compound; symmetry; system; theory; surface formation energy [J m-2]
orthorhombic Nb2Pt3S8; Pbam; (010) surface; r2SCAN+rVV10; 0.5
Mg15BeSnSi15As24P8; P1; (12-2) surface; r²SCAN; 0.8
monoclinic CuGeO3 (copper germanate); C2/m; (101) surface; r2SCAN+U+rVV10; 0.3
hexagonal Dy3Os4Zn5Al7; P6_3/mmc; (0001) surface; r²SCAN; 1.5
triclinic Ca8Ti7TcO24; P-1; (110) surface; r²SCAN; 1.3
Zn23Be8SnTe32; P-42m; (101) surface; r²SCAN; 0.3
monoclinic In2SnO5; C2/c; (11-2) surface; r²SCAN; 1.3
orthorhombic CeHf2O6; Pbcn; (210) surface; r²SCAN; 1.3
tetragonal Nb2MoGe2; P4/mbm; (201) surface; r²SCAN; 1.7
IrAsSe; Pca21; (010) surface; r2SCAN+rVV10; 1.2
Ca6NiCu5As6; P-62m; (11-23) surface, no spin; r²SCAN; 1.1
CrB-type ZrAl; Cmcm; (021) surface; r²SCAN; 1.9
AcNiRu; Imma; (101) surface; r²SCAN; 1.0
orthorhombic Y6Ni3Rh3Bi4Sb2; Pmm2; (010) surface, non-spin-polarized; r²SCAN; 1.1
orthorhombic BSBr; Pca2_1; (010) surface; r2SCAN+rVV10; 0.1
monoclinic TbCuTeS; P2_1/c; (102) surface; r²SCAN; 0.5